Calculated properties

Crystal & Space group & Theory & Electronic DOS in a window of about ±0.4 eV centered on the Fermi energy [states/eV per atom] \\
\hline
Zn4AgInSc6 & No. 139 & r²SCAN & 0.733 \\